Computed values

formula; symmetry; system; method; result
triclinic MgCdGe2P3As; P1, #1; +1.5% uniaxial strain along [010]; r2SCAN; "first-shell As bond distance (max.) 2.653 Å; ⟨ε_⊥⟩ -0.523 %"
monoclinic SiAs; C2/m; at 1.5 GPa; r2SCAN+D3(BJ); "first-shell As bond distance (max.) 2.393 Å; relative volume variation -4.915 %"
uzonite (As4S5); -; at 4 GPa; r2SCAN+D3(BJ); "first-shell As bond distance (max.) 2.499 Å; relative volume variation -14.56 %"
orthorhombic Al6As5Sb; C222, #21; at 1 GPa; r2SCAN; "first-shell As bond distance (max.) 2.470 Å; relative volume variation -1.339 %"
InGa3N3As; Cm; +1% biaxial strain in the (010) plane; r2SCAN; "first-shell As bond distance (max.) 2.555 Å; strain perpendicular to the (010) plane -0.632 %"
orthorhombic Al4P2AsSb; Pmm2, #25; at 1 GPa; r2SCAN; "first-shell As bond distance (max.) 2.451 Å; relative volume variation -1.267 %"
Al3AsSb2; Imm2; at 1.5 GPa; r2SCAN; "first-shell As bond distance (max.) 2.495 Å; relative volume variation -2.293 %"
InGa6As5Sb2; Imm2; -1% biaxial strain in the (001) plane; r2SCAN; "first-shell As bond distance (max.) 2.612 Å; strain perpendicular to the (001) plane 0.883 %"
orthorhombic InGa4As2Sb3; Imm2, #44; +1% biaxial strain in the (001) plane; r2SCAN; "first-shell As bond distance (max.) 2.667 Å; strain perpendicular to the (001) plane -0.901 %"
monoclinic cesium zinc arsenide (CsZnAs); C2/m, #12; at 4 GPa; r2SCAN; "first-shell As bond distance (max.) 2.551 Å; relative volume variation -14.02 %"
orthorhombic cesium gold arsenide (Cs2AuAs); Cmcm, #63; at 4 GPa; r2SCAN; "first-shell As bond distance (max.) 2.485 Å; relative volume variation -14.46 %"
B2PAs; Pmc21; +2.4% biaxial strain in the (001) plane; HSE06; "first-shell As bond distance (max.) 2.104 Å; strain perpendicular to the (001) plane -0.245 %"
AsSBr; P-1; at 4 GPa; rVV10; "first-shell As bond distance (max.) 2.874 Å; relative volume variation -10.97 %"
monoclinic Ga3AlNAs3; Pm, #6; +1% biaxial strain in the (001) plane; r2SCAN; "first-shell As bond distance (max.) 2.557 Å; strain perpendicular to the (001) plane -0.551 %"